Calculated properties

Formula; System; Functional; Remark; Result
splitting of chemisorbed AlF₂ into adsorbed AlF and a fluorine adatom on Al-terminated NiAl(100); -; harmonic transition-state theory on r²SCAN+rVV10//rev-vdW-DF2; the same calculation in rev-vdW-DF2 missed its lab check on barriers; "log10 of the rate constant of the forward reaction in s⁻¹ at 200 °C 7.1; log10 of the rate constant of the forward reaction in s⁻¹ at 300 °C 8.1; log10 of the rate constant of the forward reaction in s⁻¹ at 400 °C 8.8; log10 k_b (s⁻¹ per site, unit coverages) at 300 °C 4.7"
GaN; defect pair of interstitial nitrogen and silicon on the gallium site, charge +1, spin 1/2, about Cs symmetry, nucleus: N with 1 N at 1.35 Å, 1 Si at 1.69 Å and 1 Ga at 1.94 Å, part of the defect, 1.35 Å from the atom with the most spin; HSE06; -; "isotropic ¹⁴N hfcc 5.09 MHz; dipolar hyperfine coupling T of ¹⁴N (A∥ = A_iso + 2T) 9.27 MHz; ¹⁴N nuclear quadrupole coupling constant -5.33 MHz; η_Q 0.49; N↑ − N↓ in the atom's Voronoi cell 0.154 electrons; s contribution to the site's PAW-sphere spin magnetisation 0.003 electrons"